Calculated properties

Compound, System, Functional, Remark, Atoms-in-molecules (AIM) charge on Ir in the ground state [e], "QTAIM charge of Ir in the presence of the core hole, including the hole's charge [e]"
pristine iridium (111) substrate, "surface Ir atom (bonded to 9 Ir, and to Cl and Al of the adsorbate; 0.1 Å above the adsorbate-free surface's top heavy atom) beside intact adsorbed AlMe2Cl, at a coverage of 0.98/nm²", r2SCAN on r2SCAN+rVV10 geometries, "partly dissociated, with a bond stretched by over 18%", 0.03, -0.12